First-principles data

Crystal	Space group	Method	Volume [Å³ per atom]
InRbO2	R-3m	r2SCAN meta-GGA	15.5
Co6Fe5Mn	Immm	r2SCAN meta-GGA	11.5
CuV3	Cmmm	r2SCAN meta-GGA	12.8
Y2ZrGa2	P4/mbm	r2SCAN meta-GGA	23.6